Simulation summary

trigonal Pb₂SeSnTe₂ [P3m1], neutral Se antisite on the Te site (next to 3 Pb and 3 Sn), supercell size: 24 atoms; HSE06; calculated maximum gap around the Fermi energy 0.600 eV; calculated energy separation between the highest filled and lowest empty states 0.600 eV
ZrTaO4 [P21/c]; PBEsol; electronic density of states near the Fermi level (within about 0.4 eV) 0.466 states/eV per atom
rhombohedral BiCsF₆Rb₂ [R3], neutral H interstitial defect, supercell size: 40 atoms; HSE06 (remark: doubtful: a hybrid seldom loses a moment, so this one has probably kept a false state from its start); calculated maximum gap around the Fermi energy 4.035 eV; calculated energy separation between the highest filled and lowest empty states 0.000 eV; net spin magnetization integrated over the cell 0.000 μB; largest single-site spin moment (m_max) 0.000 μB
Pd4CuAl3 [P4/mmm], (110) surface, 10.7 Å film; PET-OMAD-S (machine-learned potential); surface energy per unit area 1.31 J m⁻²